Calculated properties

Crystal & Space group & Functional & one-third of the trace of the high-frequency dielectric tensor & n$_∞$ (orientational average) & Optical anisotropy Δn (n$_e$ − n$_o$) \\
\hline
tetragonal HfRb$_2$ClBr$_5$ & I4mm & LDA & 3.381 & 1.839 & -0.029 \\